Calculated properties

Task: estimate the G0W0@ωB97X-D3(BJ)//ωB97X-D3(BJ) result for gaseous c-C4HF7 (name: heptafluorocyclobutane) (remark: not checked against measurements).
Answer: electron binding energy of occupied level 18, numbered downward from the highest with degenerate levels taken together 38.8 eV and electron binding energy of occupied level 19, numbered downward from the highest with degenerate levels taken together 40.5 eV

Task: estimate the G0W0@ωB97X-D3(BJ)//ωB97X-D3(BJ) result for gaseous SiMe3(dmae) (name: (2-dimethylaminoethoxy)trimethylsilane) (remark: not checked against measurements).
Answer: electron binding energy of occupied level 18, numbered downward from the highest with degenerate levels taken together 21.2 eV, electron binding energy of occupied level 19, numbered downward from the highest with degenerate levels taken together 21.8 eV, electron binding energy of occupied level 20, numbered downward from the highest with degenerate levels taken together 22.7 eV, electron binding energy of occupied level 21, numbered downward from the highest with degenerate levels taken together 23.0 eV, electron binding energy of occupied level 22, numbered downward from the highest with degenerate levels taken together 23.9 eV and electron binding energy of occupied level 23, numbered downward from the highest with degenerate levels taken together 28.6 eV